Q: What does DFT (PBEsol) give for MgHfTa₂ (space group Pmm2) (at 8 GPa)?
A: The electronic density of states near the Fermi level (within about 0.2 eV) is 0.909 states/eV per atom.

Q: What does DFT (PBEsol) give for Ag₂CuSn (space group Pmn2₁) (applied [001]–[100] shear of +2.25%)?
A: The electronic density of states near the Fermi level (within about 0.2 eV) is 0.258 states/eV per atom, the strain energy per atom is 0.907 meV atom⁻¹ and the shear component of the stress tensor is 0.806 GPa.